Calculated properties

1. AsCs$_3$O$_4$ (Pnma, no. 62): r2SCAN+SOC spin-splitting energy ΔE (VB) 0.00 meV, spin-splitting coefficient α$_{VB}$ 0.00 eV Å, conduction-electron spin splitting 0.00 meV, conduction band spin splitting parameter α$_c$ 0.00 eV Å
2. C$_{16}$H$_{12}$ClNOS (P$\bar{1}$, no. 2): r2SCAN+SOC spin-splitting energy ΔE (VB) 0.00 meV, spin-splitting coefficient α$_{VB}$ 0.00 eV Å, conduction-electron spin splitting 0.00 meV, conduction band spin splitting parameter α$_c$ 0.00 eV Å
3. Hg2SiF6 (P-1): r2SCAN+SOC spin-splitting energy ΔE (VB) 0.00 meV, spin-splitting coefficient α$_{VB}$ 0.00 eV Å, conduction-electron spin splitting 0.00 meV, conduction band spin splitting parameter α$_c$ 0.00 eV Å
4. C$_{14}$H$_{24}$N$_6$Rb$_2$ (P$\bar{1}$, no. 2): r2SCAN+SOC spin-splitting energy ΔE (VB) 0.00 meV, spin-splitting coefficient α$_{VB}$ 0.00 eV Å, conduction-electron spin splitting 0.00 meV, conduction band spin splitting parameter α$_c$ 0.00 eV Å
5. CdZnSe2 (Pnma): r2SCAN+SOC spin-splitting energy ΔE (VB) 0.00 meV, spin-splitting coefficient α$_{VB}$ 0.00 eV Å, conduction-electron spin splitting 0.00 meV, conduction band spin splitting parameter α$_c$ 0.00 eV Å
6. In2MoO6 (P42/mnm): r2SCAN+SOC spin-splitting energy ΔE (VB) 0.00 meV, spin-splitting coefficient α$_{VB}$ 0.00 eV Å, conduction-electron spin splitting 0.00 meV, conduction band spin splitting parameter α$_c$ 0.00 eV Å
7. C$_{14}$H$_{18}$N$_2$S$_6$ (P$\bar{1}$, no. 2): r2SCAN+SOC spin-splitting energy ΔE (VB) 0.00 meV, spin-splitting coefficient α$_{VB}$ 0.00 eV Å, conduction-electron spin splitting 0.00 meV, conduction band spin splitting parameter α$_c$ 0.00 eV Å
8. Br$_3$CuKLi (C2/m, no. 12): r2SCAN+SOC spin-splitting energy ΔE (VB) 0.00 meV, spin-splitting coefficient α$_{VB}$ 0.00 eV Å, conduction-electron spin splitting 0.00 meV, conduction band spin splitting parameter α$_c$ 0.00 eV Å
9. C$_{28}$H$_{28}$P$_6$ (P$\bar{1}$, no. 2): r2SCAN+SOC spin-splitting energy ΔE (VB) 0.00 meV, spin-splitting coefficient α$_{VB}$ 0.00 eV Å, conduction-electron spin splitting 0.00 meV, conduction band spin splitting parameter α$_c$ 0.00 eV Å
10. K$_2$SrTe$_4$Zr (P2/m, no. 10): r2SCAN+SOC spin-splitting energy ΔE (VB) 0.00 meV, spin-splitting coefficient α$_{VB}$ 0.00 eV Å, conduction-electron spin splitting 0.00 meV, conduction band spin splitting parameter α$_c$ 0.00 eV Å
11. C$_3$S$_3$Sc$_2$Y$_4$ (C2/c, no. 15): r2SCAN+SOC spin-splitting energy ΔE (VB) 0.00 meV, spin-splitting coefficient α$_{VB}$ 0.00 eV Å, conduction-electron spin splitting 0.00 meV, conduction band spin splitting parameter α$_c$ 0.00 eV Å
12. tetragonal Na$_3$PS$_4$: r2SCAN+SOC spin-splitting energy ΔE (VB) 0.00 meV, conduction-electron spin splitting 0.00 meV
13. CuS$_3$V (Pnma, no. 62): r2SCAN+SOC spin-splitting energy ΔE (VB) 0.00 meV, spin-splitting coefficient α$_{VB}$ 0.00 eV Å, conduction-electron spin splitting 0.00 meV, conduction band spin splitting parameter α$_c$ 0.00 eV Å
14. ordered W$_{0.75}$Mo$_{0.25}$TeSe (P3m1, no. 156): r2SCAN+SOC spin-splitting energy ΔE (VB) 8 meV, conduction-electron spin splitting 18 meV
15. Ag$_2$HgSe$_3$SiTe (Cm, no. 8): r2SCAN+SOC spin-splitting energy ΔE (VB) 38 meV, conduction-electron spin splitting 10 meV, conduction band spin splitting parameter α$_c$ 0.74 eV Å
16. AsCl$_2$Rh (P3m1, no. 156): r2SCAN+SOC spin-splitting energy ΔE (VB) 51 meV, conduction-electron spin splitting 23 meV
17. Mg3CdBr8 (R-3m): r2SCAN+SOC spin-splitting energy ΔE (VB) 0.00 meV, spin-splitting coefficient α$_{VB}$ 0.00 eV Å, conduction-electron spin splitting 0.00 meV, conduction band spin splitting parameter α$_c$ 0.00 eV Å
18. CsRbAg2Br4 (P4/mmm): r2SCAN+SOC spin-splitting energy ΔE (VB) 0.00 meV, spin-splitting coefficient α$_{VB}$ 0.00 eV Å, conduction-electron spin splitting 0.00 meV, conduction band spin splitting parameter α$_c$ 0.00 eV Å
19. Bi$_2$O$_2$Sr$_2$Te$_3$ (C2/m, no. 12): r2SCAN+SOC spin-splitting energy ΔE (VB) 0.00 meV, spin-splitting coefficient α$_{VB}$ 0.00 eV Å, conduction-electron spin splitting 0.00 meV, conduction band spin splitting parameter α$_c$ 0.00 eV Å
20. O$_2$Ti(B) (C2/m, no. 12): r2SCAN+SOC spin-splitting energy ΔE (VB) 0.00 meV, spin-splitting coefficient α$_{VB}$ 0.00 eV Å, conduction-electron spin splitting 0.00 meV, conduction band spin splitting parameter α$_c$ 0.00 eV Å
21. Cl$_6$NaSnY (P$\bar{3}$1c, no. 163): r2SCAN+SOC spin-splitting energy ΔE (VB) 0.00 meV, spin-splitting coefficient α$_{VB}$ 0.00 eV Å, conduction-electron spin splitting 0.00 meV, conduction band spin splitting parameter α$_c$ 0.00 eV Å
22. CsMo$_2$O$_8$Y (P2/c, no. 13): r2SCAN+SOC spin-splitting energy ΔE (VB) 0.00 meV, spin-splitting coefficient α$_{VB}$ 0.00 eV Å, conduction-electron spin splitting 0.00 meV, conduction band spin splitting parameter α$_c$ 0.00 eV Å
23. HgGe2S2 (R-3m): r2SCAN+SOC spin-splitting energy ΔE (VB) 0.00 meV, spin-splitting coefficient α$_{VB}$ 0.00 eV Å, conduction-electron spin splitting 0.00 meV, conduction band spin splitting parameter α$_c$ 0.00 eV Å
24. Cd2Si(P2O7)2 (C2/c): r2SCAN+SOC spin-splitting energy ΔE (VB) 0.00 meV, spin-splitting coefficient α$_{VB}$ 0.00 eV Å, conduction-electron spin splitting 0.00 meV, conduction band spin splitting parameter α$_c$ 0.00 eV Å
25. Cs$_6$OTe$_2$ (Fm$\bar{3}$m, no. 225): r2SCAN+SOC spin-splitting energy ΔE (VB) 0.00 meV, spin-splitting coefficient α$_{VB}$ 0.00 eV Å, conduction-electron spin splitting 0.00 meV, conduction band spin splitting parameter α$_c$ 0.00 eV Å
26. BaO$_{11}$P$_2$Ta$_2$ (R$\bar{3}$m, no. 166): r2SCAN+SOC spin-splitting energy ΔE (VB) 0.00 meV, spin-splitting coefficient α$_{VB}$ 0.00 eV Å, conduction-band split-off energy 0.44 eV, conduction-electron spin splitting 0.00 meV, conduction band spin splitting parameter α$_c$ 0.00 eV Å
27. CsS$_2$SeSiTl (C2/m, no. 12): r2SCAN+SOC spin-splitting energy ΔE (VB) 0.00 meV, spin-splitting coefficient α$_{VB}$ 0.00 eV Å, conduction-electron spin splitting 0.00 meV, conduction band spin splitting parameter α$_c$ 0.00 eV Å
28. Bi$_2$FeHf$_2$Pd (I$\bar{4}$2d, no. 122): r2SCAN+SOC spin-splitting energy ΔE (VB) 0.00 meV, spin-splitting coefficient α$_{VB}$ 0.08 eV Å, conduction-electron spin splitting 0.00 meV
29. Cl$_6$PtRb$_2$ (Fm$\bar{3}$m, no. 225): r2SCAN+SOC spin-splitting energy ΔE (VB) 0.00 meV, spin-splitting coefficient α$_{VB}$ 0.00 eV Å, conduction-electron spin splitting 0.00 meV, conduction band spin splitting parameter α$_c$ 0.00 eV Å
30. Li4PbNiO6 (C2): r2SCAN+SOC spin-splitting energy ΔE (VB) 0.00 meV, conduction-electron spin splitting 0.00 meV
31. Cs2ThBr2Cl4 (C2/m): r2SCAN+SOC spin-splitting energy ΔE (VB) 0.00 meV, spin-splitting coefficient α$_{VB}$ 0.00 eV Å, conduction-electron spin splitting 0.00 meV, conduction band spin splitting parameter α$_c$ 0.00 eV Å
32. C$_{18}$H$_{10}$F$_2$N$_2$O$_4$ (P$\bar{1}$, no. 2): r2SCAN+SOC spin-splitting energy ΔE (VB) 0.00 meV, spin-splitting coefficient α$_{VB}$ 0.00 eV Å, conduction-electron spin splitting 0.00 meV, conduction band spin splitting parameter α$_c$ 0.00 eV Å